Computed values

According to DFT (r2SCAN), P-doped Σ5 (310)[001] symmetric tilt grain boundary of bcc Mo (solute replacing Mo at 1.2 Å from the GB plane, coverage of 1 atom per 0.78 nm²) (remark: this method missed its lab check) has an E_seg vs. substitutional solute in bulk Mo (E_seg < 0: segregation favored) of -1.26 eV. At the DFT (r2SCAN) level, germanium at the coincidence-lattice interface between the (001) faces of Mo and TiN (most open Mo site, solute density 1/0.79 nm⁻², coincidence cell 8:9, twist 45°, ε(TiN) = -0.7%, -0.7%) (remark: not checked against measurements; an idealized interface, with no sites tried inside the TiN) shows an E_seg vs. substitutional solute in bulk Mo (E_seg < 0: segregation favored) of 0.78 eV.